Calculated properties

r2SCAN shifted to the HSE06 gap + SOC predicts that AgBi(CO₃)₂ in C2/c, monoclinic has an E_onset (direct absorption, α = 1/μm) of 4.05 eV, a calculated optical absorption onset relative to E_g of 0.17 eV, an E_onset (direct absorption, α = 10/μm) of 4.19 eV, a direct contribution to the absorption coefficient at 589 nm of 0.00 per μm and a theoretical maximum power conversion efficiency of a 0.5 μm thick solar cell from direct absorption of 0.0 %. r2SCAN+U shifted to the HSE06 gap gives Na₂RaU₂O₇ in I4/mmm, tetragonal an E_onset (direct absorption, α = 1/μm) of 4.98 eV, a calculated optical absorption onset relative to E_g of 1.17 eV, an E_onset (direct absorption, α = 10/μm) of 5.24 eV, a direct contribution to the absorption coefficient at 589 nm of 0.00 per μm and a theoretical maximum power conversion efficiency of a 0.5 μm thick solar cell from direct absorption of 0.1 %. r2SCAN+rVV10 shifted to the HSE06 gap predicts that Na₂Y₂NpS₆ in C2/m, monoclinic has an E_onset (direct absorption, α = 1/μm) of 3.19 eV, a calculated optical absorption onset relative to E_g of 0.22 eV, an E_onset (direct absorption, α = 10/μm) of 3.97 eV, a direct contribution to the absorption coefficient at 589 nm of 0.00 per μm and a theoretical maximum power conversion efficiency of a 0.5 μm thick solar cell from direct absorption of 2.1 %. r2SCAN shifted to the HSE06 gap predicts that SrAc₂HfO₆ in R3, rhombohedral has an E_onset (direct absorption, α = 1/μm) of 5.58 eV, a calculated optical absorption onset relative to E_g of 0.33 eV, an E_onset (direct absorption, α = 10/μm) of 6.31 eV, a direct contribution to the absorption coefficient at 589 nm of 0.00 per μm and a theoretical maximum power conversion efficiency of a 0.5 μm thick solar cell from direct absorption of 0.0 %.